Calculated properties

PET-OMat-S (machine-learned potential) gives Sn2Pb2CGe3 (space group Pmm2) a G_Hill of 23.16 GPa, a Young's modulus E in the Hill approximation of 59.92 GPa, a VRH Poisson's ratio of 0.294, a v_L (polycrystal) of 3.471 km/s, an aggregate shear-wave velocity V_S of 1.876 km/s and a Θ_D (elastic) of 205.8 K. PET-OMat-S (machine-learned potential) gives cubic Cu3AsSe4 (space group P-43m) a G_Hill of 16.73 GPa, a Young's modulus E in the Hill approximation of 46.17 GPa, an elastic stiffness constant C11 of 79.78 GPa, an elastic stiffness constant C12 of 56.25 GPa, an elastic stiffness constant C44 of 21.18 GPa and a VRH Poisson's ratio of 0.380. In experiments on Cu3AsSe4 (I-42m), the shear modulus is 25.2 GPa (298 K, ultrasound) and the Young's modulus is 70 GPa (298 K). SevenNet-0 (machine-learned potential) predicts that tetragonal AlRu4Nb3 (space group I4/mmm) has a G_Hill of 29.70 GPa, a Young's modulus E in the Hill approximation of 85.06 GPa, an elastic stiffness constant C11 of 260.9 GPa, an elastic stiffness constant C12 of 179.9 GPa, an elastic stiffness constant C13 of 190.8 GPa and an elastic stiffness constant C33 of 231.9 GPa. PBEsol gives rhombohedral SrBaRbO6Cl (space group R3m) a G_Hill of 29.45 GPa, a Young's modulus E in the Hill approximation of 75.78 GPa, a VRH Poisson's ratio of 0.286, a v_L (polycrystal) of 4.606 km/s and an aggregate shear-wave velocity V_S of 2.519 km/s.